Calculated properties

Formula & System & Functional & Remark & Result \\
\hline
isolated system of one neutral magnesium atom and one neutral nickel atom & zero of energy at infinitely separated atoms, lowest electronic state obtained & scalar-relativistic CCSD(T) & not checked against measurements & energy relative to the separated atoms at R = 0.15 Å 11285.2 eV; energy relative to the separated atoms at R = 0.2 Å 6448.8 eV; energy relative to the separated atoms at R = 0.25 Å 4112.0 eV; energy relative to the separated atoms at R = 0.3 Å 2707.8 eV; energy relative to the separated atoms at R = 0.35 Å 1818.6 eV; energy relative to the separated atoms at R = 0.4 Å 1261.9 eV \\
isolated system of one neutral cobalt atom and one neutral nickel atom & zero of energy at infinitely separated atoms, lowest electronic state obtained & scalar-relativistic r2SCAN & not checked against measurements; r2SCAN's free Co atom has a configuration that isn't the lowest in CCSD(T) & energy relative to the separated atoms at R = 1.4 Å 7.138 eV; energy relative to the separated atoms at R = 1.5 Å 3.384 eV; energy relative to the separated atoms at R = 1.6 Å 1.044 eV; energy relative to the separated atoms at R = 1.8 Å -1.303 eV; energy relative to the separated atoms at R = 2 Å -1.948 eV \\
isolated system of one neutral aluminum atom and one neutral vanadium atom & zero of energy at infinitely separated atoms, lowest electronic state obtained & scalar-relativistic Hartree-Fock & not checked against measurements & energy relative to the separated atoms at R = 1.6 Å 7.628 eV; energy relative to the separated atoms at R = 1.8 Å 3.904 eV; energy relative to the separated atoms at R = 2 Å 1.924 eV; energy relative to the separated atoms at R = 2.2 Å 0.898 eV \\
isolated system of one neutral titanium atom and one neutral rhenium atom & zero of energy at infinitely separated atoms, lowest electronic state obtained & scalar-relativistic CCSD(T) & not checked against measurements; lacks spin-orbit coupling, which matters here & energy relative to the separated atoms at R = 1 Å 126.1 eV; energy relative to the separated atoms at R = 1.1 Å 74.07 eV; energy relative to the separated atoms at R = 1.2 Å 42.38 eV; energy relative to the separated atoms at R = 1.3 Å 22.89 eV; energy relative to the separated atoms at R = 1.4 Å 11.14 eV; energy relative to the separated atoms at R = 1.5 Å 4.368 eV \\
isolated system of one neutral copper atom and one neutral xenon atom & zero of energy at infinitely separated atoms, lowest electronic state obtained & scalar-relativistic r2SCAN & not checked against measurements & energy relative to the separated atoms at R = 1.3 Å 42.53 eV; energy relative to the separated atoms at R = 1.4 Å 27.71 eV; energy relative to the separated atoms at R = 1.5 Å 18.03 eV; energy relative to the separated atoms at R = 1.6 Å 11.63 eV; energy relative to the separated atoms at R = 1.8 Å 4.646 eV; energy relative to the separated atoms at R = 2 Å 1.694 eV \\
an isolated pair of neutral Fe and Hg atoms & lowest electronic state found, relative to the separate atoms & scalar-relativistic PBE0 & not checked against measurements & energy relative to the separated atoms at R = 0.35 Å 7468.1 eV; energy relative to the separated atoms at R = 0.4 Å 5073.7 eV; energy relative to the separated atoms at R = 0.45 Å 3572.3 eV; energy relative to the separated atoms at R = 0.5 Å 2583.1 eV; energy relative to the separated atoms at R = 0.6 Å 1392.0 eV; energy relative to the separated atoms at R = 0.7 Å 769.3 eV \\
isolated system of one neutral nitrogen atom and one neutral copper atom & zero of energy at infinitely separated atoms, lowest electronic state obtained & scalar-relativistic LDA & not checked against measurements & energy relative to the separated atoms at R = 0.125 Å 9773.0 eV; energy relative to the separated atoms at R = 0.15 Å 7058.5 eV; energy relative to the separated atoms at R = 0.2 Å 3993.9 eV; energy relative to the separated atoms at R = 0.25 Å 2466.4 eV; energy relative to the separated atoms at R = 0.3 Å 1636.8 eV; energy relative to the separated atoms at R = 0.35 Å 1141.7 eV \\
isolated system of one neutral krypton atom and one neutral ruthenium atom & zero of energy at infinitely separated atoms, lowest electronic state obtained & scalar-relativistic MP2 & not checked against measurements & energy relative to the separated atoms at R = 0.45 Å 3300.3 eV; energy relative to the separated atoms at R = 0.5 Å 2349.2 eV; energy relative to the separated atoms at R = 0.6 Å 1284.6 eV; energy relative to the separated atoms at R = 0.7 Å 765.8 eV; energy relative to the separated atoms at R = 0.8 Å 477.0 eV; energy relative to the separated atoms at R = 0.9 Å 300.2 eV \\
isolated system of one neutral sodium atom and one neutral magnesium atom & zero of energy at infinitely separated atoms, lowest electronic state obtained & scalar-relativistic PBE0 & not checked against measurements & energy relative to the separated atoms at R = 1.4 Å 8.724 eV; energy relative to the separated atoms at R = 1.5 Å 6.746 eV; energy relative to the separated atoms at R = 1.6 Å 5.343 eV; energy relative to the separated atoms at R = 1.8 Å 3.418 eV; energy relative to the separated atoms at R = 2 Å 2.097 eV; energy relative to the separated atoms at R = 2.2 Å 1.192 eV \\
isolated system of one neutral vanadium atom and one neutral selenium atom & zero of energy at infinitely separated atoms, lowest electronic state obtained & scalar-relativistic r2SCAN & not checked against measurements & energy relative to the separated atoms at R = 0.6 Å 727.3 eV; energy relative to the separated atoms at R = 0.7 Å 441.9 eV; energy relative to the separated atoms at R = 0.8 Å 278.2 eV \\
isolated system of one neutral sodium atom and one neutral palladium atom & zero of energy at infinitely separated atoms, lowest electronic state obtained & scalar-relativistic r2SCAN & not checked against measurements & energy relative to the separated atoms at R = 0.2 Å 9328.5 eV; energy relative to the separated atoms at R = 0.25 Å 5729.1 eV; energy relative to the separated atoms at R = 0.3 Å 3744.1 eV; energy relative to the separated atoms at R = 0.35 Å 2588.3 eV; energy relative to the separated atoms at R = 0.4 Å 1862.9 eV; energy relative to the separated atoms at R = 0.45 Å 1353.0 eV \\
isolated system of one neutral indium atom and one neutral osmium atom & zero of energy at infinitely separated atoms, lowest electronic state obtained & scalar-relativistic CCSD(T) & not checked against measurements; lacks spin-orbit coupling, which matters here & energy relative to the separated atoms at R = 1.1 Å 184.8 eV; energy relative to the separated atoms at R = 1.2 Å 120.3 eV; energy relative to the separated atoms at R = 1.3 Å 78.63 eV; energy relative to the separated atoms at R = 1.4 Å 51.49 eV; energy relative to the separated atoms at R = 1.6 Å 21.91 eV; energy relative to the separated atoms at R = 1.8 Å 8.307 eV \\
isolated system of one neutral beryllium atom and one neutral selenium atom & zero of energy at infinitely separated atoms, lowest electronic state obtained & scalar-relativistic Hartree-Fock & not checked against measurements & energy relative to the separated atoms at R = 0.1 Å 9499.0 eV; energy relative to the separated atoms at R = 0.125 Å 6588.2 eV; energy relative to the separated atoms at R = 0.15 Å 4764.9 eV; energy relative to the separated atoms at R = 0.2 Å 2713.2 eV; energy relative to the separated atoms at R = 0.25 Å 1695.1 eV; energy relative to the separated atoms at R = 0.3 Å 1143.8 eV \\
isolated system of one neutral hydrogen atom and one neutral cesium atom & zero of energy at infinitely separated atoms, lowest electronic state obtained & scalar-relativistic ωB97M-V & not checked against measurements & energy relative to the separated atoms at R = 2 Å -1.405 eV \\
isolated system of one neutral helium atom and one neutral palladium atom & zero of energy at infinitely separated atoms, lowest electronic state obtained & scalar-relativistic CCSD(T) & not checked against measurements & energy relative to the separated atoms at R = 0.7 Å 65.07 eV; energy relative to the separated atoms at R = 0.8 Å 38.91 eV; energy relative to the separated atoms at R = 0.9 Å 23.51 eV; energy relative to the separated atoms at R = 1 Å 14.14 eV; energy relative to the separated atoms at R = 1.1 Å 8.393 eV; energy relative to the separated atoms at R = 1.2 Å 4.885 eV \\
an isolated pair of neutral Ti and Pb atoms & lowest electronic state found, relative to the separate atoms & scalar-relativistic ωB97M-V & not checked against measurements; lacks spin-orbit coupling, which matters here & energy relative to the separated atoms at R = 1.6 Å 17.80 eV; energy relative to the separated atoms at R = 1.8 Å 7.691 eV; energy relative to the separated atoms at R = 2 Å 3.010 eV; energy relative to the separated atoms at R = 2.2 Å 0.529 eV; energy relative to the separated atoms at R = 2.4 Å -0.739 eV \\
an isolated pair of neutral Be and Tc atoms & lowest electronic state found, relative to the separate atoms & scalar-relativistic LDA & not checked against measurements & energy relative to the separated atoms at R = 1.4 Å 2.413 eV; energy relative to the separated atoms at R = 1.5 Å 0.452 eV; energy relative to the separated atoms at R = 1.6 Å -0.867 eV; energy relative to the separated atoms at R = 1.8 Å -2.103 eV; energy relative to the separated atoms at R = 2 Å -2.278 eV \\
isolated system of one neutral vanadium atom and one neutral osmium atom & zero of energy at infinitely separated atoms, lowest electronic state obtained & scalar-relativistic ωB97M-V & not checked against measurements; lacks spin-orbit coupling, which matters here & energy relative to the separated atoms at R = 1 Å 126.5 eV; energy relative to the separated atoms at R = 1.1 Å 73.14 eV; energy relative to the separated atoms at R = 1.2 Å 41.17 eV; energy relative to the separated atoms at R = 1.3 Å 21.87 eV; energy relative to the separated atoms at R = 1.4 Å 10.56 eV; energy relative to the separated atoms at R = 1.5 Å 4.164 eV \\
isolated system of one neutral rhodium atom and one neutral lanthanum atom & zero of energy at infinitely separated atoms, lowest electronic state obtained & scalar-relativistic ωB97M-V & not checked against measurements & energy relative to the separated atoms at R = 1.4 Å 30.29 eV; energy relative to the separated atoms at R = 1.5 Å 15.67 eV; energy relative to the separated atoms at R = 1.6 Å 6.568 eV; energy relative to the separated atoms at R = 1.8 Å -2.288 eV; energy relative to the separated atoms at R = 2 Å -4.998 eV \\
isolated system of one neutral neon atom and one neutral tantalum atom & zero of energy at infinitely separated atoms, lowest electronic state obtained & scalar-relativistic r2SCAN & not checked against measurements; lacks spin-orbit coupling, which matters here & energy relative to the separated atoms at R = 2.4 Å 0.274 eV; energy relative to the separated atoms at R = 2.6 Å 0.160 eV; energy relative to the separated atoms at R = 2.8 Å 0.094 eV; energy relative to the separated atoms at R = 3 Å 0.054 eV \\
isolated system of one neutral hydrogen atom and one neutral nickel atom & zero of energy at infinitely separated atoms, lowest electronic state obtained & scalar-relativistic MP2 & not checked against measurements & energy relative to the separated atoms at R = 0.25 Å 396.1 eV; energy relative to the separated atoms at R = 0.3 Å 255.1 eV; energy relative to the separated atoms at R = 0.35 Å 169.1 eV; energy relative to the separated atoms at R = 0.4 Å 115.1 eV; energy relative to the separated atoms at R = 0.45 Å 80.14 eV; energy relative to the separated atoms at R = 0.5 Å 56.92 eV \\
isolated system of one neutral bromine atom and one neutral rhodium atom & zero of energy at infinitely separated atoms, lowest electronic state obtained & scalar-relativistic PBE0 & not checked against measurements & energy relative to the separated atoms at R = 0.9 Å 288.8 eV; energy relative to the separated atoms at R = 1 Å 178.6 eV; energy relative to the separated atoms at R = 1.1 Å 110.3 eV; energy relative to the separated atoms at R = 1.2 Å 68.12 eV; energy relative to the separated atoms at R = 1.3 Å 41.86 eV; energy relative to the separated atoms at R = 1.4 Å 25.33 eV \\
an isolated pair of neutral Mg and Se atoms & lowest electronic state found, relative to the separate atoms & scalar-relativistic r2SCAN & not checked against measurements & energy relative to the separated atoms at R = 1.1 Å 45.30 eV; energy relative to the separated atoms at R = 1.2 Å 30.82 eV; energy relative to the separated atoms at R = 1.3 Å 20.87 eV; energy relative to the separated atoms at R = 1.4 Å 13.74 eV; energy relative to the separated atoms at R = 1.5 Å 8.549 eV; energy relative to the separated atoms at R = 1.6 Å 4.805 eV \\
isolated system of one neutral argon atom and one neutral thallium atom & zero of energy at infinitely separated atoms, lowest electronic state obtained & scalar-relativistic LDA & not checked against measurements; lacks spin-orbit coupling, which matters here & energy relative to the separated atoms at R = 1.6 Å 17.22 eV; energy relative to the separated atoms at R = 1.8 Å 8.268 eV; energy relative to the separated atoms at R = 2 Å 3.917 eV; energy relative to the separated atoms at R = 2.2 Å 1.775 eV; energy relative to the separated atoms at R = 2.4 Å 0.726 eV; energy relative to the separated atoms at R = 2.6 Å 0.228 eV \\
isolated system of one neutral beryllium atom and one neutral lead atom & zero of energy at infinitely separated atoms, lowest electronic state obtained & scalar-relativistic Hartree-Fock & not checked against measurements & energy relative to the separated atoms at R = 0.15 Å 9428.0 eV; energy relative to the separated atoms at R = 0.2 Å 5251.8 eV; energy relative to the separated atoms at R = 0.25 Å 3265.1 eV; energy relative to the separated atoms at R = 0.3 Å 2165.5 eV; energy relative to the separated atoms at R = 0.35 Å 1484.5 eV; energy relative to the separated atoms at R = 0.4 Å 1046.7 eV \\
isolated system of one neutral oxygen atom and one neutral krypton atom & zero of energy at infinitely separated atoms, lowest electronic state obtained & scalar-relativistic Hartree-Fock & not checked against measurements & energy relative to the separated atoms at R = 1.6 Å 4.482 eV; energy relative to the separated atoms at R = 1.8 Å 3.719 eV; energy relative to the separated atoms at R = 2 Å 2.138 eV; energy relative to the separated atoms at R = 2.2 Å 1.139 eV; energy relative to the separated atoms at R = 2.4 Å 0.590 eV; energy relative to the separated atoms at R = 2.6 Å 0.299 eV \\
isolated system of one neutral carbon atom and one neutral barium atom & zero of energy at infinitely separated atoms, lowest electronic state obtained & scalar-relativistic PBE0 & not checked against measurements & energy relative to the separated atoms at R = 1 Å 62.39 eV; energy relative to the separated atoms at R = 1.1 Å 38.10 eV; energy relative to the separated atoms at R = 1.2 Å 22.64 eV; energy relative to the separated atoms at R = 1.3 Å 13.00 eV; energy relative to the separated atoms at R = 1.4 Å 6.982 eV; energy relative to the separated atoms at R = 1.5 Å 3.214 eV \\
isolated system of one neutral neon atom and one neutral arsenic atom & zero of energy at infinitely separated atoms, lowest electronic state obtained & scalar-relativistic MP2 & not checked against measurements & energy relative to the separated atoms at R = 0.45 Å 909.1 eV; energy relative to the separated atoms at R = 0.5 Å 670.8 eV; energy relative to the separated atoms at R = 0.6 Å 392.7 eV; energy relative to the separated atoms at R = 0.7 Å 238.7 eV; energy relative to the separated atoms at R = 0.8 Å 142.5 eV; energy relative to the separated atoms at R = 0.9 Å 85.02 eV \\
isolated system of one neutral aluminum atom and one neutral yttrium atom & zero of energy at infinitely separated atoms, lowest electronic state obtained & scalar-relativistic Hartree-Fock & not checked against measurements & energy relative to the separated atoms at R = 0.5 Å 1050.0 eV; energy relative to the separated atoms at R = 0.6 Å 589.1 eV; energy relative to the separated atoms at R = 0.7 Å 355.5 eV; energy relative to the separated atoms at R = 0.8 Å 231.8 eV; energy relative to the separated atoms at R = 0.9 Å 158.3 eV; energy relative to the separated atoms at R = 1 Å 110.0 eV \\
isolated system of one neutral calcium atom and one neutral cesium atom & zero of energy at infinitely separated atoms, lowest electronic state obtained & scalar-relativistic r2SCAN & not checked against measurements & energy relative to the separated atoms at R = 2 Å 7.985 eV; energy relative to the separated atoms at R = 2.2 Å 4.537 eV; energy relative to the separated atoms at R = 2.4 Å 2.678 eV; energy relative to the separated atoms at R = 2.6 Å 1.649 eV; energy relative to the separated atoms at R = 2.8 Å 1.035 eV; energy relative to the separated atoms at R = 3 Å 0.635 eV \\
isolated system of one neutral chromium atom and one neutral nickel atom & zero of energy at infinitely separated atoms, lowest electronic state obtained & scalar-relativistic MP2 & not checked against measurements & energy relative to the separated atoms at R = 0.25 Å 7348.9 eV; energy relative to the separated atoms at R = 0.3 Å 4728.1 eV; energy relative to the separated atoms at R = 0.35 Å 3213.4 eV; energy relative to the separated atoms at R = 0.4 Å 2283.5 eV; energy relative to the separated atoms at R = 0.45 Å 1606.0 eV; energy relative to the separated atoms at R = 0.5 Å 1118.8 eV \\
isolated system of one neutral chromium atom and one neutral gold atom & zero of energy at infinitely separated atoms, lowest electronic state obtained & scalar-relativistic ωB97M-V & not checked against measurements & energy relative to the separated atoms at R = 0.3 Å 10470.7 eV; energy relative to the separated atoms at R = 0.35 Å 6968.7 eV; energy relative to the separated atoms at R = 0.4 Å 4742.0 eV; energy relative to the separated atoms at R = 0.45 Å 3329.6 eV; energy relative to the separated atoms at R = 0.5 Å 2406.3 eV; energy relative to the separated atoms at R = 0.6 Å 1320.9 eV \\